With r2SCAN, we obtain for an O atom (bonded to 1 Ga and 3 Zn at 1.87 to 2.15 Å) in amorphous InGaZnO4 generated with a cooling rate of 270 K/ps (defect-free, quenched sample 4) (remark: such values missed their lab check; a learned potential made the glass) a ¹⁷O quadrupolar coupling constant C_Q of -2.84 MHz and a η (EFG) of 0.71. Calculations on the PtF + O⁺ + 2e⁻ channel in the electron ionization of gas-phase PtOF with PBE0-D3(BJ)//ωB97X-D3(BJ) (remark: not checked against measurements; a ground state's spin is unsure) yield a thermochemical threshold at 0 K of 18.22 eV. With r²SCAN on r²SCAN+rVV10 geometries, we obtain for the reaction Ge-O + HF → Ge-F + H-O of one molecule with one Ge-O bond in amorphous GeO2 (at one 1.77 Å bond picked for a low product, with the attacked Ge bonded to 4 O, and the leaving O to 2 Ge at an angle of 114° to the bond) (remark: the same calculation in r2SCAN+rVV10 missed its lab check on reaction energies; a learned potential made the glass) an energy of reaction from the separated gas molecule and glass, negative when energetically favored of -0.86 eV. With HSE06, we obtain for Sc at an interstitial site in diamond cubic Si (charge +2, spin 1/2, about C3v symmetry, nucleus: Si with 4 Si at 2.33 to 2.48 Å and 1 Sc at 2.49 Å, 2.49 Å from the atom with the most spin) (remark: the isotropic part lacks core polarization) a ²⁹Si principal hyperfine coupling constant (smallest in magnitude) of -53.5 MHz, an intermediate-magnitude principal value of the ²⁹Si hyperfine tensor of -53.5 MHz and a ²⁹Si HF tensor principal value Aii (largest in magnitude) of -64.8 MHz. Calculations on the aqueous equilibrium [Zn(C2H5O7P2)(H2O)4]⁻ ⇌ [Zn(C2H4O7P2)(H2O)3]²⁻ + H2O + H⁺ (ligand, in any protonation state: 1-hydroxyethane-1,1-diphosphonate) with LC-ωPBE-D3(BJ)/SMD//B3LYP-D4 with no outer waters and a literature proton hydration energy (remark: the same calculation in ωB97M-V/SMD missed its lab check; the method's mean absolute error on like measurements is 4.1 log units) yield a −log₁₀ Ka (T = 25 °C) of 10.6. With r²SCAN with a full core hole, we obtain for an O atom (neighbours Ga at 1.86 Å (which has 4 O), Zn at 2.12 Å (4 O), In at 2.16 Å (5 O), Zn at 2.18 Å (4 O); 2.54 Å from the defect) at an O vacancy (charge +2; the missing O was bonded to 1 In, 1 Ga and 2 Zn; nearest metals In at 2.3 Å, Zn at 2.4 Å, Zn at 2.5 Å, Ga at 3.1 Å and Zn at 3.2 Å) in amorphous In-Ga-Zn oxide (In:Ga:Zn = 4:1:1) (remark: such values missed their lab check; a learned potential made the glass; includes a lasting rearrangement of the glass) an E_onset(with defect) − E_onset(without defect) for the same atom's O K-edge absorption of -0.17 eV and an O K-edge XAS centroid shift vs. the same atom in the defect-free structure of 0.02 eV. Calculations on the gas-phase reaction RuH2(PF3)4 → RuH2(PF3)3 + PF3 with PBE0-D3(BJ) yield a length of the Ru-P bond to the dissociating ligand before dissociation of 2.241 Å, a total Wiberg-Mayer bond index to the leaving ligand of 0.65, a relaxed stretching force constant of the bond being broken of 211 N/m, an atoms-in-molecules (AIM) charge on the leaving ligand in the reactant of 0.03 e and a De (frozen fragment geometries) of 207 kJ/mol. Calculations on N on O's site next to N on O's site in α-Al2O3 (space group R-3c) (charge +2, spin 1, about C1 symmetry, nucleus: N with 1 N at 1.28 Å and 3 Al at 2.01 to 2.12 Å, part of the defect, 1.28 Å from the atom with the most spin) with HSE06 yield a ¹⁴N A-tensor eigenvalue of smallest magnitude of 11.2 MHz, a principal component of A(¹⁴N) with the second-largest magnitude of -13.2 MHz, an A(¹⁴N) principal value (largest in magnitude) of 28.7 MHz and a core-polarization correction to the ¹⁴N Fermi-contact hyperfine coupling of -21.3 MHz. With rev-vdW-DF2, we obtain for the reaction CH* → C* + H* on Ni/Si-terminated NiSi(111) precovered with 7.8 Si per nm² (1.16 nm² cell) (remark: not checked against measurements; the surface itself rearranges) a reaction energy at infinite separation of the adsorbed species of 0.52 eV. Calculations on As on the Ga site in CuAu-I ordered In0.5Ga0.5As (In and Ga in alternate (001) planes (the real alloy is mostly random), charge 0, atom: Ga with 4 As at 2.44 to 2.48 Å, 4.3 Å from the defect) with HSE06 ΔSCF on r²SCAN geometries (remark: such values missed their lab check, which had only other elements; one k-point can split like atoms by about 0.3 eV) yield a ΔEB(Ga 2p) relative to the perfect crystal of -0.10 eV. With rev-vdW-DF2//r²SCAN+rVV10, we obtain for the reaction butanal → butanal* (bound by its C and its O) on hydroxylated monoclinic ZrO2(-111), with 4.5 bridging OH per nm² (1.33 nm² cell) (remark: not checked against measurements) a reaction energy before product desorption, relative to the separated reactants of -1.00 eV. Calculations on one N2 molecule in a-Al2SiO5 (at one cell's bottleneck, in a ring of 4 Al, 2 Si and 6 O atoms, centred 1.95 Å from the nearest atom of the undisturbed glass, closest contact N to O 2.46 Å) with r²SCAN+rVV10 (remark: not checked against measurements; a learned potential made the glass; bonds of the glass change) yield a permeation activation energy EP (maximum along the most favorable pathway through the glass, measured from the free gas) of 2.22 eV, an overall diffusion barrier along the optimal minimum-energy path (MEP) through the glass, referenced to the lowest-energy site of 2.12 eV and a zero-point energy correction to the permeation barrier of 0.06 eV. With ωB97M-V/SMD//B3LYP-D4, we obtain for H3O⁺-assisted hydrolysis of Si(OH)2F–OSi(OH)3 (a cluster mimicking SiO2) at the Si–O bond in water (3 further explicit waters, etchant at 1 mol/L, associative path) (remark: this method missed its lab check; the change with temperature is unreliable; probably too high, as the hydronium must stay beside the bond) an overall free-energy barrier ΔG‡ (80 °C, largest climb from the reactants or any earlier minimum) of 94.5 kJ/mol, a common logarithm of the transition-state theory (TST) rate per bond per second in 1 molar etchant at 80 °C of -1.1, an overall free-energy barrier ΔG‡ (160 °C, largest climb from the reactants or any earlier minimum) of 114.4 kJ/mol and a common logarithm of the transition-state theory (TST) rate per bond per second in 1 molar etchant at 160 °C of -0.8. Calculations on gaseous Fe(C7H16N3)2(tmeda) (C7H16N3 has SMILES CC(C)[N-]N=NC(C)(C)C) (from the crystal with space group C2/c, 2 formula units per primitive cell) with r²SCAN on an unrelaxed geometry taken from a crystal yield an energy of the S = 1 state relative to the S = 2 state of 88 kJ/mol and an energy of the S = 0 state relative to the S = 2 state of 97 kJ/mol. Calculations on the W monomer on Mo(110) with a quarter of the first-layer atoms replaced by Si with transition-state theory on PBEsol with r²SCAN+rVV10's prefactor (remark: not checked against measurements; the added element's arrangement is assumed) yield a single-path hopping rate in the most favorable direction at 25 °C of 6.4e-06 s⁻¹, a single-path hopping rate in the most favorable direction at 100 °C of 0.023 s⁻¹, a single-path hopping rate in the most favorable direction at 250 °C of 260 s⁻¹ and a single-path hopping rate in the most favorable direction at 400 °C of 46000 s⁻¹. With r2SCAN, we obtain for interstitial Cl in amorphous In-Ga-Zn oxide (In:Ga:Zn = 2:3:1) (at a site where it rests at charge -1 as a chloride ion, with Cl bonded to In at 2.62 Å, Ga at 2.66 Å, In at 2.69 Å, In at 2.72 Å, Fermi level at the conduction band minimum, against ½Cl2) (remark: a learned potential made the glass; not checked against measurements; one site in one model) an energy of formation for charge state -1 of -1.17 eV. With PBE0-D3(BJ), we obtain for the gas-phase reaction SnCl3(OMe) → SnCl2(OMe) + Cl a bond-breaking enthalpy at 298 K of 343.6 kJ/mol and a reaction entropy ΔSr (298 K, 1 bar) of 143 J/(mol K). Calculations on the reaction Sn (second layer) + Si (top layer) → Sn (top layer) + Si (second layer) (direct exchange between the top two layers; the two bonded atoms swap places directly, with no adatom or vacancy to help) on Cl/Si(001)-(2×1) (2.36 nm² cell) with RPBE//r²SCAN+rVV10 (remark: not checked against measurements) yield a reaction energy ΔE of -0.07 eV. With PBEsol, we obtain for Al at an interstitial site in 4H-SiC (space group P63mc) (4H polytype, charge +3) an on-site IFC of Al (softest axis) of 29.9 eV/Å², an on-site IFC of Al (intermediate axis) of 29.9 eV/Å² and a largest eigenvalue of the on-site force-constant matrix of Al of 30.3 eV/Å². With HSE06 on r²SCAN+rVV10 geometries, we obtain for an unsupported (010) nanosheet comprising 3 cationic layers of orthorhombic Pca21-Hf0.5Zr0.5O2 (polar axis c, Hf and Zr in alternate planes, bare) (remark: not checked against measurements; it may have no barrier to the lower form; only metastable; the k-mesh can miss a band edge) an electron affinity (E_vac − bulk EC), higher-E_vac face of 2.92 eV and an electron affinity from the bulk CBM at the surface with the lower vacuum level of 2.81 eV. Calculations on a rearranged form of bare β-Ga2O3(010), after adsorbing 10.2 HBr per nm² (1.37 nm² cell) with HSE06//r²SCAN+rVV10 (remark: a rebuilt layer, which a real surface needn't reach) yield a vacuum-referenced VBM of the slab's upper half of -8.09 eV and a LUMO level of the upper half of the slab relative to vacuum of -3.94 eV. With r²SCAN+rVV10, we obtain for the reaction HfCp(NMe2)3 → Hf(C5H5)(NMe2)2* + NMe2* (HfCp(NMe2)3 = (cyclopentadienyl)tris(dimethylamido)hafnium) at a full inhibitor layer of C6H6 (bound by C6H6 → C6H6*; 2.5 per nm²) on bare Ru(0001) (1.57 nm² cell) (remark: not checked against measurements; the inhibitors move aside, over an unknown barrier) a reaction energy before product desorption, relative to the separated reactants of 1.65 eV. With optB88-vdW//r²SCAN+rVV10, we obtain for the reaction C5H7O2* + H2O → Hacac + OH* at a full inhibitor layer of acetylacetone (enol) (bound by Hacac → C5H7O2* + ½ H2; 2.7 per nm²) on clean Cu(111) surface (1.48 nm² cell) (remark: r2SCAN+rVV10 missed its lab check on layers' densities and losses; from a constrained structure, not a true saddle; includes a rearrangement of the surface) a ΔE‡ (from the adsorbed state) of 0.67 eV. With LDA, we obtain for the AbA BcB stacking state of parallel-aligned bilayer H-MoTe2 (sites lettered from the bottom, anions in capitals, in an applied vertical field D/ε0, positive upward, atoms held fixed) (remark: not checked against measurements) an out-of-plane electronic sheet polarizability divided by ε_0 (slope of the potential step as a function of field) of 12.65 Å.